Simulation summary

Cu6AuMn (P-6m2, No. 187); WC (remark: not the ground state); density of states within about 0.4 eV of the Fermi level 0.433 states/eV per atom; spin polarisation near the Fermi level -26.06 %; largest spin moment on one atom 3.811 μB
Au2Ni (I4/mmm, No. 139), (110) surface plane, film thickness 10.0 Å; r2SCAN (remark: doubtful: it includes the strain energy of another functional's geometry); surface energy 1.37 J/m²
Pd2La2Mg (P4/mbm, No. 127), neutral O at an interstitial site (O_i), vs. pure elements, 30 atoms/cell; SevenNet-l3i5 (machine-learned potential); defect formation energy -4.64 eV
Zr2NiAu3Al2 (P3m1), neutral Zr vacancy (next to 6 Al, 7 Au and 1 Ni), 32-atom cell, from the pure elements; r2SCAN; defect formation energy 2.80 eV
thallium(I) arsenate (Tl3AsO4) (P63, No. 173); B3LYP; theoretical band gap 3.95 eV
Zr2PdSi2 (Immm), (100) surface, 7.6 Å film; r2SCAN; mean distance to the nearest neighbour 2.548 Å; distance between the film's outermost nuclei 5.792 Å; shortest distance between two atoms 2.372 Å
TiZrHf2O8 (P-42m, No. 111), vanadium substituting for Ti, 1 out of 4; PBEsol (remark: doubtful); theoretical widest gap near the Fermi level 2.286 eV
Co2YBGe, (100) surface slab, slab thickness of about 7 Å, indexed in the ordered cell, Co atoms nearest the surface replaced with Pt; HSE12; density of states within about 0.2 eV of the Fermi level 0.217 states/eV per atom
In5P3As2 (C2, No. 5); PBEsol; volume 26.5 Å³ per atom
Ru2ZrBa3O9 (P63/mmc, No. 194); LDA; density of states within about 0.4 eV of the Fermi level 0.484 states/eV per atom
GaZn2AgS4, (100) surface slab, approximately 11 Å in thickness, {110}-oriented in the parent tetragonal frame, selenium in place of the outermost sulfur; SOGGA; electron affinity 4.47 eV
Cu2Pd3W (P4/mmm, No. 123), Co substituting for Cu (Co_Cu), 1 out of 8; HSE06; substitution energy -0.32 eV